Calculated properties

r²SCAN+rVV10 run on α-cristobalite SiO2(101) slab bearing 4.9 single silanols (≡Si-OH) per square nanometer of surface, band of the O-H stretch of hydrogen-bonded OH bonded to Si (the 2nd highest in wavenumber of 3 such; one mode per cell) at the reacting site after the step O-H* + Si(nPr)(OMe)3 → O-Si(OMe)3* + C3H8, 1.6 nm² surface cell (remark: such values missed their lab check in r2SCAN+rVV10; the product may have lower forms) finished: ν̃_harm = 3571 cm-1, harmonic frequency of the deuterated isotopologue (D replacing H) = 2605 cm-1
rev-vdW-DF2 run on Ru(0001), with a quarter layer of O in hcp hollows (2×2), band of the bend of CH bonded to two C and Pt (mixed with the rock of CH3 bonded to Pt; the 5th highest in wavenumber of 5 such; 3 modes per cell) at the reacting site after the step Pt(MeCp)Me3 → C9H15Pt* + H* (Pt(MeCp)Me3 dissociates at a C-H bond of the ring's methyl), 1.0 nm² cell (remark: such values missed their lab check in r2SCAN+rVV10; the product may have lower forms) finished: intensity-weighted band centre (harmonic) = 787 cm-1
r²SCAN run on HfO2 [Pca2_1, #29], H interstitial neighboring Ta substituting for Hf, charge -1, C1 symmetry, local vibrational mode: the highest of 3, mainly a stretch of Ta-H finished: ν_harm = 1693 cm-1, wavenumber ν̃ in the harmonic approximation for ²H on the defect's H site = 1206 cm-1
PBEsol at r²SCAN's lattice run on zinc-blende GaAs [F-43m, #216], Li interstitial neighboring Cu substituting for Ga, charge -1, C3v symmetry, local vibrational mode: the highest of 2, mainly a stretch of Cu-Li finished: harmonic vibrational frequency (64-site supercell, single k-point) = 374 cm-1
r²SCAN run on w-AlN, N interstitial neighboring a H interstitial, charge +1, C1 symmetry, local vibrational mode: the 2nd highest of 4, a bend or wag of H across its bond to N finished: ν_harm = 1554 cm-1, wavenumber ν̃ in the harmonic approximation for ²H on the defect's H site = 1160 cm-1, harmonic wavenumber after ¹⁴N → ¹⁵N isotopic substitution at the defect N atom = 1551 cm-1, ω_harm (¹⁴N → ¹⁵N at an N 1.35 Å from the defect N) = 1550 cm-1
HSE06 at r²SCAN's lattice run on alpha-Al2O3 [R-3c], C on Al's site next to Cl on O's site, charge 0, C1 symmetry, local vibrational mode: the highest of 2 (remark: its lab check passed, but had no case like this) finished: ν_harm = 1129 cm-1
r²SCAN+rVV10 run on β-Si3N4(0001) with 6.0 NH2 and 6.0 NH per nm², band of the wag of NH2 bonded to Hf and Si (mixed with the rock of NH2 bonded to Si; twist of NH2 bonded to Hf and Si; the higher in wavenumber of 2 such; one mode per cell) at the reacting site after the step N-HfCl(NH2)2* + NH3 → N-Hf(NH2)3* + HCl (earlier: HfCl4 binds at N-H and loses Cl as HCl, then NH3 replaces the grafted group's Cl with NH2, releasing HCl (twice)), 1.5 nm² cell (remark: such values missed their lab check in r2SCAN+rVV10; the product may have lower forms) finished: ν̃_harm = 967 cm-1
r²SCAN run on diamond (C), C interstitial neighboring Mg on a lattice site, charge -1, C1 but nearly Cs symmetry, further mode above the host's phonon bands: the highest of 3, largest on a C with 4 C as neighbours finished: ν_harm = 1453 cm-1
rev-vdW-DF2 run on Si(111) surface with all other sites capped by H, band of the antisymmetric deformation of BH3 bonded to Si (the lower in wavenumber of 2 such; one mode per cell) at the reacting site after the step B2H6(g) → BH3* + BH3(g) (at two neighbouring top atoms (bare Si and bare Si)), 1.2 nm² surface cell (remark: the product may have lower forms) finished: ν̃_harm = 1018 cm-1
RPBE at r²SCAN's lattice run on cubic Y2O3 [Ia-3, #206], Si substituting for Y neighboring Al substituting for Y, charge +1, C1 symmetry, local vibrational mode: the 3rd highest of 5, mainly a stretch of O-Si (remark: its lab check passed, but had no case like this) finished: ν_harm = 746 cm-1
PBEsol run on hydroxylated MgO(111), with 13.1 bridging OH per nm², band of the Mo-O stretch of O bonded to three Mg and Mo (mixed with the symmetric Mg-O stretch of O bonded to three Mg and Mo; skeletal bend at Mg bonded to six O; one mode per cell) at the reacting site after the step O-H* + MoO2Cl2 → O-MoO2Cl* + HCl, 0.9 nm² cell (remark: such values missed their lab check in r2SCAN+rVV10; the product may have lower forms) finished: ν̃_harm = 746 cm-1
r²SCAN run on wurtzite GaN [P6_3mc, #186], Be interstitial neighboring B substituting for Ga, charge +2, Cs symmetry, local vibrational mode: the 2nd highest of 13, mainly a stretch of N-Be finished: ν_harm = 849 cm-1, harmonic wavenumber ν̃ after ¹¹B → ¹⁰B isotope substitution of the defect boron atom = 852 cm-1, harmonic vibrational frequency with one ¹⁴N atom 1.64 Å from the defect's Be replaced by ¹⁵N = 838 cm-1
RPBE at r²SCAN's lattice run on zinc-blende SiGe [F-43m, #216], vacant Si site neighboring B substituting for Ge, an ordered alloy, charge 0, C3v symmetry, local vibrational mode: the highest of 3, 2-fold degenerate (remark: may depend on the cell's size and k-points) finished: ν_harm = 693 cm-1
rev-vdW-DF2 run on 4H-SiC(0001), with one OH on each top Si atom, band of the antisymmetric Hf-N stretch of N bonded to two C and Hf (mixed with the skeletal bend at N bonded to two C and Hf; rock of CH3 bonded to N; one mode per cell) at the reacting site after the step O-H* + Hf(NMe2)4 → O-Hf(NMe2)3* + HNMe2, 1.0 nm² cell (remark: an idealized termination; the product may have lower forms; less sure, as it couples to atoms that were held) finished: ν̃_harm = 510 cm-1
r²SCAN+rVV10 run on clean (110) surface of tantalum, band of the bend of CH bonded to two C and Ru (the 6th highest in wavenumber of 6 such; 3 modes per cell) at the reacting site after the step RuCp2 → Ru(C5H5)* + C5H5*, 1.2 nm² surface cell (remark: such values missed their lab check in r2SCAN+rVV10; the product may have lower forms) finished: intensity-weighted band centre (harmonic) = 780 cm-1, harmonic frequency of the deuterated isotopologue (D replacing H) = 592 cm-1
RPBE at r²SCAN's lattice run on cubic Sc2O3 [Ia-3, #206], H interstitial neighboring a H interstitial, charge 0, C1 symmetry, local vibrational mode: the 2nd highest of 4, a rattling of H2 mixed with its rotation, which is far from harmonic (remark: the structure may be metastable in r2SCAN) finished: ν_harm = 1078 cm-1